Simulation summary

1. Ba2CuGeSi2 (space group Fmmm), neutral Cu-on-Si antisite, 24-atom cell: DFT (PBEsol) density of states N(E) averaged over approximately E<sub>F</sub> ± 0.4 eV 0.502 states/eV per atom
2. Au3 Pd4 Ti1 (space group C2/m, no. 12), Ni atom occupying an Au lattice site (Ni<sub>Au</sub>) (next to 4 Au and 8 Pd), 1 in every 12 substituted: DFT (PBEsol) density of states N(E) averaged over approximately E<sub>F</sub> ± 0.4 eV 0.607 states/eV per atom
3. MnIrCoGe (space group F-43m): DFT (PBEsol) density of states N(E) averaged over approximately E<sub>F</sub> ± 0.4 eV 0.375 states/eV per atom, spin polarisation of the electronic states near the Fermi level 48.19 %, Hill-averaged shear modulus G<sub>H</sub> 74.71 GPa, E<sub>VRH</sub> 202.7 GPa, elastic constant C<sub>11</sub> 290.4 GPa, elastic constant C<sub>12</sub> 207.3 GPa
4. Ge1 Hf2 (space group I4/mcm, no. 140), Y atom occupying a Hf lattice site (Y<sub>Hf</sub>), 1 in every 16 substituted: SOGGA density of states N(E) averaged over approximately E<sub>F</sub> ± 0.4 eV 0.528 states/eV per atom
5. Ge4 La3 Pt4 (space group Immm, no. 71): hybrid DFT (HSE06) density of states N(E) averaged over approximately E<sub>F</sub> ± 0.4 eV 0.506 states/eV per atom
6. Nb14VSn (space group P4/mmm), Zr substituting for Nb (site 3 of 5), 1 in 28: optB88-vdW density of states N(E) averaged over approximately E<sub>F</sub> ± 0.4 eV 1.179 states/eV per atom
7. Al1 N1 Y3 (space group Cmcm, no. 63), neutral vacant Y site (Vac<sub>Y</sub>) (14-fold site), periodic cell with 30 atoms: r²SCAN+SOC density of states N(E) averaged over approximately E<sub>F</sub> ± 0.4 eV 0.653 states/eV per atom
8. Fe2 O9 Sn1 Sr3 (space group P-3, no. 147), neutral Sn on the Fe site (Sn<sub>Fe</sub>), periodic cell with 45 atoms: DFT (r2SCAN) density of states N(E) averaged over approximately E<sub>F</sub> ± 0.4 eV 0.064 states/eV per atom, spin polarisation of the electronic states near the Fermi level 91.08 %, cell spin magnetic moment 20 μ_B, maximum local spin moment 3.369 μ_B
9. Ca2 La2 Ru1 (space group P4/mmm, no. 123): SOGGA density of states N(E) averaged over approximately E<sub>F</sub> ± 0.4 eV 0.982 states/eV per atom
10. Ga1 Pd4 Y5 (space group P4/mmm, no. 123): r²SCAN+rVV10 density of states N(E) averaged over approximately E<sub>F</sub> ± 0.4 eV 0.546 states/eV per atom
11. Cu1 Hf1 Zr2 (space group P4/mmm, no. 123): r²SCAN+D3(BJ)-ATM density of states N(E) averaged over approximately E<sub>F</sub> ± 0.4 eV 0.833 states/eV per atom
12. WPt2 (space group Immm): MS-PBEl density of states N(E) averaged over approximately E<sub>F</sub> ± 0.4 eV 0.510 states/eV per atom